Calculations on a (010)-oriented surface of monoclinic zirconium titanium carbide (Zr2Ti2C3) [No. 12] (film 4.8 angstroms in thickness) with SevenNet-l3i5 (machine-learned potential) yield a surface energy per unit area of 2.6 J m⁻².
With r²SCAN, we obtain for orthorhombic ordered Cs0.5Rb0.5NaSe0.5S0.5 [No. 44] a formation energy of -1.3 eV per atom.
With WC, we obtain for the (11-20) surface of Hf2CN4 [P-3m1] (8.8 Å film) (remark: doubtful: it includes the strain energy of another functional's geometry) a surface energy per unit area of 1.5 J m⁻².
With HSE06, we obtain for a neutral lutetium vacancy defect (site 1 of 2) in rhombohedral lutetium scandium aluminum oxide (Lu2ScAlO6) [No. 146] (40-atom supercell, referenced to the pure elements) (remark: doubtful: it includes the strain energy of another functional's geometry) a defect formation enthalpy ΔH_f of 15.5 eV.
With r2SCAN+SOC, we obtain for aluminum replacing zinc (14-fold site) in monoclinic intermetallic Cu4Zn8Sn [No. 12] (1 out of 16) a ΔE_sub of -0.1 eV.
With PBEsol, we obtain for Fr3CsCuBr3 [Amm2] a K_0 of 11 GPa.
Calculations on a (100)-oriented surface of tetragonal rhodium palladium arsenide (RhPdAs) [No. 129] (film 5.8 angstroms in thickness) with r²SCAN yield a surface energy per unit area of 1.4 J m⁻².
Calculations on a (110)-oriented surface of tetragonal Y2SbTe [No. 123] (film 12.2 angstroms in thickness) with LDA (remark: doubtful) yield a density of states within about 0.2 eV of the Fermi energy of 0.350 states/eV per atom.